Simulation summary

crystal, case, method, remark, result
clean NiSi(010) slab (Miller indices referred to the Pnma cell with b shortest), "surface Ni atom (bonded to 4 Si, and to N of the adsorbate; 0.1 Å above the adsorbate-free surface's top heavy atom) beside intact adsorbed N2O, 0.89 nm⁻² coverage", r2SCAN ΔSCF on r2SCAN+rVV10 geometries, "its lab check passed, but had no case like this; the thin slab distorts; the surface is metastable, as it has a lower form; its calibration, in a metal, may not carry over; at best metastable, as a reacted form is lower; a bond of the surface opens", "core-level Ni 2p3/2 binding energy (from the Fermi level, calibrated to one measured line) 852.96 eV"
clean (110)-oriented NiAl surface, "surface Ni atom (bonded to H, 6 Al and 4 Ni, and to Si of the adsorbate; level with the adsorbate-free surface's top heavy atom; one of 2 alike) beside intact adsorbed SiH3(NiPr2), 1.08 nm⁻² coverage", PBEsol ΔSCF on r2SCAN+rVV10 geometries, "its lab check passed, but had no case like this; partly dissociated, with a bond stretched by over 18%", "core-level Ni 2p3/2 binding energy (from the Fermi level, calibrated to one measured line) 853.26 eV; core-level Ni 2p3/2 binding-energy shift (relative to the substrate's own line) 0.39 eV"